| formula | space group | case | method | remark | result |
|---|---|---|---|---|---|
| clean GaN(10$\bar{1}$0) surface | - | surface Ga atom (bonded to 3 N, and to F of the adsorbate; 0.2 Å below the adsorbate-free surface's top heavy atom) beside reacted hexafluoroacetylacetone (enol) (split into C5HF6O2 (on Ga and N) and H (on N)), surface coverage 1.01 nm⁻² | r2SCAN on r2SCAN+rVV10 geometries | other products may be lower | ground-state q$_{Bader}$(Ga) 1.66 e; q$_{Bader}$(Ga) with the core hole (hole charge included) 1.97 e |
| hydroxylated β-Ga$_2$O$_3$(010) surface with 5.8 terminal and 5.8 bridging OH groups per nm² | - | surface Ga atom (bonded to 5 O, and to O of the adsorbate; 1.8 Å below the adsorbate-free surface's top heavy atom) beside intact adsorbed HCOOH, surface coverage 0.73 nm⁻² | r2SCAN on r2SCAN+rVV10 geometries | partly dissociated, with a bond stretched by over 18%; at best metastable, as a reacted form is lower | ground-state q$_{Bader}$(Ga) 2.00 e; q$_{Bader}$(Ga) with the core hole (hole charge included) 2.41 e |
| silicon (100) surface (2×1) whose dimers each carry one hydrogen atom and one OH group, with all the groups on the same side of the row | - | Ga atom (bonded to 3 Cl, and to O of the surface) of intact adsorbed GaCl3, surface coverage 0.85 nm⁻² | r2SCAN on r2SCAN+rVV10 geometries | the surface is metastable, as it has a lower form | ground-state q$_{Bader}$(Ga) 1.67 e; q$_{Bader}$(Ga) with the core hole (hole charge included) 1.97 e; adsorbate Bader electron gain in the core-hole state (overstates charge transfer) 0.20 |
| cubic GaAs | - | defect pair of a gallium-on-arsenic antisite defect and silicon at the arsenic position, charge -1, atom: Ga with 4 Ga at 2.37 to 2.82 Å, part of the defect | r2SCAN | - | Ga Bader charge q (ground state) 0.01 e |
| Ta$_4$N$_3$ | I4/mmm, No. 139 | $\mathrm{Ga_{i}}$ migration, NaCl-derived structure with ordered structural vacancies | r2SCAN | - | q$_{Bader}$(Ga) at the transition state -0.69 e; magnetic moment of Ga at the transition state 0 Bohr magnetons; relaxation volume ΔV$_{rel}$ at the transition state 18.9 Å^3; nearest gallium-tantalum distance at the transition state 2.22 angstrom; nearest gallium-nitrogen distance at the transition state 2.72 angstrom |
| CuAu-I ordered In$_{0.5}$Ga$_{0.5}$As | - | defect pair of sulfur at the arsenic position and a gallium-site vacancy, In and Ga in alternate (001) planes (the real alloy is mostly random), charge -2, atom: Ga with 1 S at 2.35 Å and 3 As at 2.46 to 2.48 Å, 2.4 Å from the defect | r2SCAN | - | Ga Bader charge q (ground state) 0.79 e; change in Ga Bader charge relative to the perfect crystal 0.11 e |
| B1 MgO | - | defect pair of gallium at the magnesium position and an oxygen-site vacancy, charge -1, atom: Ga with 5 O at 2.31 to 2.49 Å and 8 Mg at 2.86 to 2.98 Å, part of the defect | r2SCAN | leaves out electrons in basins with no nucleus | Ga Bader charge q (ground state) 0.13 e |
| HfN | Fm$\bar{3}$m, No. 225 | $\mathrm{Ga_{i}}$ migration | r2SCAN | - | q$_{Bader}$(Ga) at the transition state -0.24 e; magnetic moment of Ga at the transition state 0 Bohr magnetons; relaxation volume ΔV$_{rel}$ at the transition state 26.7 Å^3; nearest gallium-nitrogen distance at the transition state 1.89 angstrom; nearest gallium-hafnium distance at the transition state 2.27 angstrom |
| zinc-blende GaSb | F$\bar{4}$3m, No. 216 | defect pair of silicon at the antimony position and an antimony-site vacancy, charge state +2 | r2SCAN | - | Ga Bader charge (one atom, 5.2 Å from the defect center) 0.30 e; Sb Bader charge (mean of 4 atoms, 5.7 Å from defect centre) -0.31 e; Sb Bader charge (mean of 3 atoms, 5.8 Å from defect centre) -0.31 e; Sb Bader charge (one atom, 6.4 Å from the defect center) -0.30 e; Sb Bader charge (one atom, 6.6 Å from the defect center) -0.31 e |
| Al$_3$Ru$_2$ | I4/mmm, No. 139 | vacancy-mediated gallium diffusion, replacing ruthenium, with a ruthenium-site vacancy as its partner | r2SCAN | - | Bader charge of Ga in the lowest-energy configuration -0.89 e; local magnetic moment on Ga in the most stable configuration 0 Bohr magnetons; defect-induced volume change upon relaxation, lowest-energy state 2.9 Å^3; shortest Ga–Al interatomic distance in the most stable configuration 2.64 angstrom; shortest Ga–Ru interatomic distance in the most stable configuration 2.71 angstrom |
| zinc-blende GaP | F-43m | Cd on Ga's site next to a vacancy of P, charge -2, atom: Ga with 3 P at 2.41 to 2.51 Å and 1 Cd at 2.74 Å, 2.1 Å from the defect | r2SCAN | - | Ga Bader charge q (ground state) 0.44 e; change in Ga Bader charge relative to the perfect crystal -0.36 e |